{"formula": "Zr2WSi2(201)", "sg": "P4/mbm", "case": "terminated by Si over Zr", "xc": "r2SCAN", "out-of-plane displacement of outer silicon atoms (positive away from the slab centre) [angstrom]": 0.04}
{"formula": "CaCu5-type LaCo5(10-11)", "case": "terminated by a half-occupied layer of Co over Co and LaCo2", "xc": "r2SCAN", "surface energy per unit area [J/m2]": 1.74}
{"formula": "monoclinic hafnium(IV) oxide", "case": "Sr_Hf–Ca_Hf center", "xc": "HSE06", "remark": "the host may rearrange around Ca_Hf–Sr_Hf(-1); the host may rearrange around Ca_Hf–Sr_Hf(-2)", "(1-/2-) level relative to the valence band maximum [eV]": 1.06, "(1-/2-) level's depth below the conduction band minimum [eV]": 4.63}
{"formula": "CuAuSe4", "sg": "P21/m", "case": "interstitial H, in the growth that favours it most", "xc": "r²SCAN with HSE06 band edges", "charge-state +1 formation energy (E_F at the VB maximum) [eV]": 0.83, "charge-state 0 formation energy (E_F at the VB maximum) [eV]": 1.29, "charge-state -1 formation energy (E_F at the VB maximum) [eV]": 2.34}
{"formula": "Sc2Pd2In(110)", "sg": "P4/mbm", "case": "terminated by 2 In over Sc", "xc": "r2SCAN", "WF [eV]": 4.37}
{"formula": "SrTeSe2", "sg": "Pm", "case": "point defect N_Se, growth environment most conducive to this defect, lattice site 2c (-0.01, 0.25, 0.65)", "xc": "r²SCAN+rVV10 with HSE06 band edges", "charge-state +1 formation energy (E_F at the VB maximum) [eV]": 4.52, "charge-state 0 formation energy (E_F at the VB maximum) [eV]": 3.88, "charge-state -1 formation energy (E_F at the VB maximum) [eV]": 3.89}
{"formula": "Ni3Sb(100)", "sg": "Pmmn", "case": "terminated by Ni3Sb over Ni3Sb", "xc": "r2SCAN", "WF [eV]": 4.72}
{"formula": "DyCuAs2(102)", "sg": "P4/nmm", "case": "terminated by CuAs over Dy", "xc": "r2SCAN", "direction-averaged surface stress (tensile positive) [N/m]": 0.0}
{"formula": "Al2V4O9(001)", "sg": "C2/c", "case": "terminated by V over 3 O", "xc": "r²SCAN+U", "local magnetic moment of the topmost V atoms [μ_B]": 1.29}
{"formula": "ZnSe (zinc monoselenide)", "case": "migration of the S interstitial, zinc-blende, neutral", "xc": "r2SCAN", "remark": "this method missed its lab check", "3D migration barrier [eV]": 0.28}
{"formula": "InSiS3", "sg": "C2/m", "case": "point defect F_S, 4i, frac. coords. 0.31 0 0.11, growth conditions minimizing the defect's E_form", "xc": "r²SCAN+rVV10 with HSE06 band edges", "charge-state +1 formation energy (E_F at the VB maximum) [eV]": -0.78, "charge-state 0 formation energy (E_F at the VB maximum) [eV]": 0.98, "charge-state -1 formation energy (E_F at the VB maximum) [eV]": 2.82}
{"formula": "Pb6CdTeO10(011)", "sg": "C2221", "case": "terminated by O (out of CdO) over 2 Pb (out of Pb2O2), 2 O (out of Pb2O2), PbO, Cd (out of CdO) and O", "xc": "r2SCAN", "surface energy per unit area [J/m2]": 0.48}